Crystal	Symmetry	System	Functional	Mean density of states in a window of roughly ±0.2 eV centred on E_F [states/eV per atom]
TaAs (tantalum arsenide)	#194	(101̄0) facet, 14.4 Å film	r2SCAN meta-GGA	0.591
PtTe₂ (platinum ditelluride)	#12	isolated sheet, 2 layers	DFT-LDA	0.314